Simulation summary

compound  theory  remark  adsorption energy from the free atom (negative if bound) [eV]
isolated Ti adatom on monolayer MoS2 under 3% biaxial tensile strain  HSE06+D3(BJ)//r²SCAN+rVV10  the same calculation in r2SCAN+rVV10 missed its lab check on metal adatoms; functionals disagree on its spin  -2.873
W/Ag(2 ML)/Mo(110) (single adatom, pseudomorphic film)  GGA-PBEsol  the same calculation in r2SCAN+rVV10 missed its lab check on metal adatoms; the adatom is metastable, as it's lower once it enters or rearranges the surface; the added element's arrangement is assumed  -3.164
Ir/Pt(100) (single adatom)  GGA-PBEsol  the same calculation in r2SCAN+rVV10 missed its lab check on metal adatoms; functionals disagree on its spin  -6.822
W/Ir(2 ML)/Ru(0001) (single adatom, pseudomorphic film)  r²SCAN+rVV10  this method missed its lab check on metal adatoms; the program warned about an electronic state; the added element's arrangement is assumed  -7.163
a single Ta adatom on Co(0001) under 1.5% of biaxial compression  RPBE  the same calculation in r2SCAN+rVV10 missed its lab check on metal adatoms  -5.967
Zn/Rh(110) (single adatom)  RPBE  the same calculation in r2SCAN+rVV10 missed its lab check on metal adatoms  -1.757
Re/Au(111) (single adatom)  RPBE  the same calculation in r2SCAN+rVV10 missed its lab check on metal adatoms  -2.234
a single Al adatom on W(211)  GGA-PBEsol  the same calculation in r2SCAN+rVV10 missed its lab check on metal adatoms  -5.006
single adsorbed cobalt atom on (110)-oriented copper strained 3% in biaxial tension  RPBE  the same calculation in r2SCAN+rVV10 missed its lab check on metal adatoms; the adatom is metastable, as it's lower once it enters or rearranges the surface  -3.019
single Ni adatom on Si(100)-(2×1), with one OH and one H on each dimer, and every OH on the same side of the row  HSE06+D3(BJ)//r²SCAN+rVV10  the same calculation in r2SCAN+rVV10 missed its lab check on metal adatoms; it lies within the top layers, so is no ordinary adatom  -3.190
Ti/V(110) (single adatom)  r²SCAN+rVV10  this method missed its lab check on metal adatoms; the slab's magnetism may be an artefact  -4.465
a single Re adatom on diamond(111), with one H on each top C atom  rev-vdW-DF2  the same calculation in r2SCAN+rVV10 missed its lab check on metal adatoms; the adatom is metastable, as it's lower once it enters or rearranges the surface; it has partly or wholly broken a bond of the surface  -0.586
single adatom of B on a one-layer-thick WSe2 sheet  HSE06+D3(BJ)//r²SCAN+rVV10  not checked against measurements; the adatom is metastable, as it's lower once it enters or rearranges the surface  -2.140
single Au adatom on monolayer h-BN under 1.5% of biaxial tension  HSE06+D3(BJ)//r²SCAN+rVV10  the same calculation in r2SCAN+rVV10 missed its lab check on metal adatoms  -0.337
Nb adatom on bare MgO(100)  r²SCAN+rVV10  this method missed its lab check on metal adatoms  -1.660
F/Ir(100) (single adatom)  GGA-PBEsol  not checked against measurements  -4.066
a single V adatom on monolayer MoSe2  HSE06+D3(BJ)//r²SCAN+rVV10  the same calculation in r2SCAN+rVV10 missed its lab check on metal adatoms  -1.755
single Co adatom on Al(111) with 0.25 ML Sn substituted into the top layer  GGA-PBEsol  the same calculation in r2SCAN+rVV10 missed its lab check on metal adatoms; the adatom is metastable, as it's lower once it enters or rearranges the surface; functionals disagree on its spin; the added element's arrangement is assumed  -4.764
single gallium adatom supported on monolayer PtS2 in the 1T phase  rev-vdW-DF2  the same calculation in r2SCAN+rVV10 missed its lab check on metal adatoms  -1.909
a single C adatom on monolayer MoTe2  GGA-PBEsol  not checked against measurements; the adatom is metastable, as it's lower once it enters or rearranges the surface  -3.788
Cr/Ni(111) (single adatom)  RPBE  the same calculation in r2SCAN+rVV10 missed its lab check on metal adatoms  -2.359
Zn adatom on bare AlN(10-10)  HSE06+D3(BJ)//r²SCAN+rVV10  the same calculation in r2SCAN+rVV10 missed its lab check on metal adatoms  -1.040
a single B adatom on bare β-Mo2N(001)  RPBE  not checked against measurements  -6.478
Mg adatom on bare GaN(10-10)  r²SCAN+rVV10  this method missed its lab check on metal adatoms; a lower site may have been missed; the adatom is metastable, as it's lower once it enters or rearranges the surface  -1.844